Calculated properties

Sc3AlN4 in Cmmm, +2% uniaxial strain along [001], other dimensions held by r²SCAN => energy relative to the unstrained cell 5.897 meV/atom, uniaxial stress, positive in tension 8.687 GPa